DFT results

Formula; Symmetry; System; Functional; Surface energy σ [J/m^2]
ScNi3Cu2; Cmmm; (010) surface, no spin; r2SCAN; 1.97
BCo6MnNi6; R-3; (0001) surface; r2SCAN; 2.20